DFT results

Crystal & Symmetry & Functional & Remark & Elastic stiffness C11 [GPa] & Elastic stiffness C12 [GPa] & Elastic stiffness C13 [GPa] & Elastic stiffness C22 [GPa] & Elastic stiffness C23 [GPa] & Elastic stiffness C33 [GPa] \\
\hline
orthorhombic Mg$_5$Zn$_6$Al & Immm, orthorhombic & r2SCAN & elastically unstable & 99.4 & 53.0 & 17.5 & 71.9 & 60.0 & 103 \\